{"compound": "cubic Ca₃MgO (calcium magnesium oxide)", "space_group": "Pm-3m", "method": "r2SCAN", "formation energy per atom [eV per atom]": -1.3}
{"compound": "WRu2Ga", "space_group": "Fm-3m", "method": "PET-OMAD-S (machine-learned potential)", "formation energy per atom [eV per atom]": -0.1}
{"compound": "Sr2ZnSe2F2", "space_group": "P-4m2", "method": "PBEsol", "formation energy per atom [eV per atom]": -2.5}
{"compound": "HfWPtS6", "space_group": "P3m1", "method": "r2SCAN", "remark": "doubtful: it includes the strain energy of another functional's geometry", "formation energy per atom [eV per atom]": -0.9}
{"compound": "tetragonal Sr₂GeTe₂F₂", "space_group": "P-4m2", "method": "PET-MAD-S 1.6 (machine-learned potential)", "formation energy per atom [eV per atom]": -2.3}
{"compound": "monoclinic Sr₂Ge₄Sb₃As", "space_group": "Cm", "method": "MACE-MPA-0 (machine-learned potential)", "formation energy per atom [eV per atom]": -0.3}
{"compound": "orthorhombic BaSeI", "space_group": "Immm", "method": "PBEsol", "formation energy per atom [eV per atom]": -1.7}
{"compound": "Zr2N2Te", "space_group": "P63/mmc", "method": "r2SCAN", "formation energy per atom [eV per atom]": -1.7}
{"compound": "orthorhombic Hf₂TiCN₂", "space_group": "Imm2", "method": "r2SCAN", "formation energy per atom [eV per atom]": -1.7}
{"compound": "orthorhombic Ta-Au compound TaAu₃", "space_group": "Pmmn", "method": "PET-OMat-S (machine-learned potential)", "formation energy per atom [eV per atom]": 0.0}
{"compound": "trigonal HfNbV₂N₄ (hafnium niobium vanadium nitride)", "space_group": "P3m1", "method": "r2SCAN", "formation energy per atom [eV per atom]": -1.3}
{"compound": "monoclinic HfMo₂PtS₈ (hafnium molybdenum platinum sulfide)", "space_group": "C2/m", "method": "PBEsol", "formation energy per atom [eV per atom]": -0.7}